formula & space group & method & remark & result \\
\hline
Ge$_2$H$_2$Si$_5$ & Cm & r2SCAN+D4 & - & B$_0$ 23 GPa \\
Li2ZrO3 & C2/m & r2SCAN & - & electron self-trapping energy 0.66 eV; depth of the electron polaron state below the conduction band minimum 2.10 eV; E$_{CBM}$ − E$_{level}$ for an electron self-trapped on zirconium 2.10 eV \\
Ga$_2$Se$_5$(20$\bar{1}$) slab & C2/m & r2SCAN+rVV10 & the crystal distorts in a learned potential & semilocal electron affinity χ = E$_{vac}$ − E$_C$ 4.17 eV; IE (semilocal DFT) 5.48 eV \\
Au$_4$Ir$_{15}$Ni$_8$ & C2/m & r2SCAN & - & ΔH$_f$ 0.06 eV atom⁻¹ \\